DFT results

Compound  System  Functional  Remark  Result
SiOCH, modeled as methylated amorphous SiO2 with 2.8 Si-CH3 and 1.4 OH per nm²  reaction O-[C3H9Si]* + Ir(MeCp)(chd) → O-Ir(chd)* + [C3H9Si]MeCp (Ir(MeCp)(chd) = (1,3-cyclohexadiene)(methylcyclopentadienyl)iridium) at a full inhibitor layer of (dimethylamino)trimethylsilane (bound by SiMe3(NMe2) + H* → SiC3H9* + C2H7N; 0.7 per nm²), 1.45 nm² supercell  r2SCAN+rVV10  not checked against measurements; a higher saddle may lie on the way; one patch of a glass that a learned potential made; the slab may have a lower form  transition-state energy relative to the separated reactants 2.75 eV; activation energy from the adsorbed state 3.42 eV
bare TiN(100)  reaction MoCl5 → MoCl4* + Cl* at a full inhibitor layer of octylphosphonic acid (bound by OctPO3H2 → PC8H18O3* + ½ H2; 5.0 per nm²), less one molecule per cell,, 1.78 nm² cell  r2SCAN+rVV10  not checked against measurements; an unconfirmed saddle  transition-state energy relative to the separated reactants -1.27 eV; ΔETS = ETS(with inhibitor) − ETS(without inhibitor), best site on each surface 4.36 eV
clean Rh(111)  reaction HfCl4 → HfCl3* + Cl* at a full inhibitor layer of butanethiol (bound by BuSH → C4H9S* + ½ H2; 7.0 per nm²), less one molecule per cell,, 0.99 nm² supercell  r2SCAN+rVV10  not checked against measurements; r2SCAN+rVV10's magnetism here may be an artefact; the inhibitors move aside, over an unknown barrier; the reference layer relaxed to a lower form; the top may be a constrained point on the way into the layer  transition-state energy relative to the separated reactants 2.65 eV; ΔETS = ETS(with inhibitor) − ETS(without inhibitor), best site on each surface 5.12 eV
clean Cu(110)  reaction Ru(EtCp)2 → Ru(EtCp)* + EtCp* (Ru(EtCp)2 = bis(ethylcyclopentadienyl)ruthenium), 1.08 nm² supercell  optB88-vdW//r2SCAN+rVV10  r2SCAN+rVV10 missed its lab check on barriers; the saddle covers only part of the step  transition-state energy relative to the separated reactants 0.04 eV
clean W(110)  reaction Y(MeCp)3 → C18H20Y* + H* (by C-H scission; Y(MeCp)3 = tris(methylcyclopentadienyl)yttrium) at a full inhibitor layer of (dimethylamino)trimethylsilane (bound by SiMe3(NMe2) → SiC5H14N* + ½ H2; 2.0 per nm²), less one molecule per cell,, 1.48 nm² supercell  rev-vdW-DF2//r2SCAN+rVV10  not checked against measurements  transition-state energy relative to the separated reactants -1.11 eV; activation energy from the adsorbed state 1.12 eV; ΔETS = ETS(with inhibitor) − ETS(without inhibitor), best site on each surface 2.10 eV; reaction energy to the adsorbed products, relative to the separated reactants -2.27 eV
a-HfO2 with an OH site density of 6.7 sites/nm²  reaction O-H* + LaCp3 → O-La(C5H5)2* + CpH (LaCp3 = tris(cyclopentadienyl)lanthanum) at a full inhibitor layer of aniline (bound by aniline + OH* → C6H6N* + H2O; 4.2 per nm²), less one molecule per cell,, 1.19 nm² supercell  HSE06-D3(BJ)//r2SCAN+rVV10  not checked against measurements; a surface atom is drawn up, over an unknown barrier; an unconfirmed saddle; one patch of a glass that a learned potential made  transition-state energy relative to the separated reactants 1.11 eV; activation energy from the adsorbed state 2.25 eV; ΔETS = ETS(with inhibitor) − ETS(without inhibitor), best site on each surface 2.45 eV
a-Al2O3 with an OH site density of 7.2 sites/nm²  reaction O-H* + SiHCl3 → O-SiCl3* + H2, 1.11 nm² supercell  r2SCAN+rVV10  this method missed its lab check on barriers; a higher saddle may lie on the way; one patch of a glass that a learned potential made; other bonds change too; the slab has a lower form  transition-state energy relative to the separated reactants -0.37 eV
amorphous Si3N4 with 4.3 NH2 and 4.3 NH per nm²  reaction N-H* + Hf(NMe2)4 → N-Hf(NMe2)3* + HNMe2 (Hf(NMe2)4 = tetrakis(dimethylamido)hafnium) at a full inhibitor layer of 1,2-ethanedithiol (bound by ethanedithiol + NH2* → C2H5S2* + NH3; 3.4 per nm²), less one molecule per cell,, 1.16 nm² cell  HSE06-D3(BJ)//r2SCAN+rVV10  not checked against measurements; its edge-sharing tetrahedra may be unusually reactive; one patch of a glass that a learned potential made; the reference layer relaxed to a lower form; the slab has a lower form  transition-state energy relative to the separated reactants 1.10 eV; activation energy from the adsorbed state 2.12 eV; ΔETS = ETS(with inhibitor) − ETS(without inhibitor), best site on each surface 2.03 eV; reaction energy to the adsorbed products, relative to the separated reactants -0.27 eV; net reaction energy with reactants and products at infinite separation 0.00 eV
hydroxylated hexagonal La2O3(0001), with 10.0 OH per nm²  reaction [C6H6N]* + Ru(EtCp)2 → EtCp* + [C6H6N]Ru(EtCp) (Ru(EtCp)2 = bis(ethylcyclopentadienyl)ruthenium) at a full inhibitor layer of aniline (bound by aniline + OH* → C6H6N* + H2O; 3.3 per nm²), 1.20 nm² cell  r2SCAN+rVV10  not checked against measurements; from a constrained structure, not a true saddle; the slab has a lower form; the surface has many forms, and lower ones may exist  transition-state energy relative to the separated reactants 4.86 eV; activation energy from the adsorbed state 5.65 eV
bare Ru(0001)  reaction Ru(EtCp)2 → C14H17Ru* + H* (by C-H scission; Ru(EtCp)2 = bis(ethylcyclopentadienyl)ruthenium) at a full inhibitor layer of butyl(dimethylamino)dimethylsilane (bound by SiMe2(nBu)(NMe2) → SiC8H20N* + ½ H2; 1.9 per nm²), 1.57 nm² cell  optB88-vdW//r2SCAN+rVV10  not checked against measurements; an unconfirmed saddle; the inhibitors move aside, over an unknown barrier  transition-state energy relative to the separated reactants 0.30 eV; activation energy from the adsorbed state 1.40 eV; ΔETS = ETS(with inhibitor) − ETS(without inhibitor), best site on each surface 1.97 eV
bare TaN(100), cubic phase, distorted  reaction HfCp(OMe)3 → C8H13HfO3* + H* (by C-H scission, with the H going to the surface's N; HfCp(OMe)3 = (cyclopentadienyl)trimethoxohafnium), 1.54 nm² supercell  r2SCAN+rVV10  this method missed its lab check on barriers; a structure isn't fully relaxed; the ideal slab's distortion is peculiar to this cell  transition-state energy relative to the separated reactants -3.29 eV
clean Co(0001)  reaction [C2H3O2]* + CoCp2 → C5H5* + [C2H3O2]Co(C5H5)* (CoCp2 = bis(cyclopentadienyl)cobalt) at a full inhibitor layer of acetic acid (bound by AcOH → C2H3O2* + ½ H2; 6.8 per nm²), 1.47 nm² supercell  rev-vdW-DF2//r2SCAN+rVV10  not checked against measurements; a structure isn't fully relaxed; from a constrained structure, not a true saddle  transition-state energy relative to the separated reactants 3.77 eV
amorphous MoO3 with 4.1 OH per nm² (a model of molybdenum's native oxide)  reaction Ru(EtCp)2 → C14H17Ru* + H* (by C-H scission; Ru(EtCp)2 = bis(ethylcyclopentadienyl)ruthenium) at a full inhibitor layer of aniline (bound by aniline + OH* → C6H6N* + H2O; 2.7 per nm²), 1.46 nm² cell  optB88-vdW//r2SCAN+rVV10  not checked against measurements; from a constrained structure, not a true saddle; one patch of a glass that a learned potential made  transition-state energy relative to the separated reactants 0.33 eV; activation energy from the adsorbed state 1.61 eV; ΔETS = ETS(with inhibitor) − ETS(without inhibitor), best site on each surface 0.46 eV
H-terminated 4H-SiC(0001) (one H per surface Si atom)  reaction Si-H* + Ru(PhEt)(Et-chd) → Si-Ru(Et-chd)(PhEt·H)* (Ru(PhEt)(Et-chd) = (1-ethyl-1,4-cyclohexadiene)(ethylbenzene)ruthenium), 0.98 nm² supercell  HSE06-D3(BJ)//r2SCAN+rVV10  r2SCAN+rVV10 missed its lab check on barriers; a higher saddle may lie on the way; a lower path may exist; on the hexagonally stacked one of this polytype's two terraces  transition-state energy relative to the separated reactants 1.49 eV
OH-terminated wz-CoO(0001), 5.7 bridge-bonded OH per nm², a model for cobalt's native oxide  reaction Ru(tmm)(CO)3 → Ru(tmm)(CO)2* + CO (Ru(tmm)(CO)3 = tricarbonyl(trimethylenemethane)ruthenium) at a full inhibitor layer of butylphosphonic acid (bound by BuPO3H2 → PC4H10O3* + H*; 2.8 per nm²), 1.40 nm² supercell  rev-vdW-DF2//r2SCAN+rVV10  not checked against measurements; this method nearly closes the oxide's gap  transition-state energy relative to the separated reactants 1.84 eV; activation energy from the adsorbed state 2.36 eV; ΔETS = ETS(with inhibitor) − ETS(without inhibitor), best site on each surface 0.93 eV
bare CoSi2(111), ending in a Si-Co-Si trilayer  reaction Hf(NMe2)4 → Hf(NMe2)3* + NMe2* (Hf(NMe2)4 = tetrakis(dimethylamido)hafnium) at a full inhibitor layer of aniline (bound by aniline → C6H6N* + H*; 3.6 per nm²), less one molecule per cell,, 1.10 nm² cell  optB88-vdW//r2SCAN+rVV10  not checked against measurements; from a constrained structure, not a true saddle  transition-state energy relative to the separated reactants 1.60 eV; activation energy from the adsorbed state 2.81 eV; ΔETS = ETS(with inhibitor) − ETS(without inhibitor), best site on each surface 4.12 eV
bare WC(0001), ending in W  reaction HfCl4 → HfCl3* + Cl* at a full inhibitor layer of (dimethylamino)trimethylsilane (bound by SiMe3(NMe2) → SiC4H12N* + CH3*; 1.1 per nm²), 0.88 nm² cell  rev-vdW-DF2//r2SCAN+rVV10  not checked against measurements  transition-state energy relative to the separated reactants -1.68 eV; activation energy from the adsorbed state 0.09 eV; reaction energy to the adsorbed products, relative to the separated reactants -1.71 eV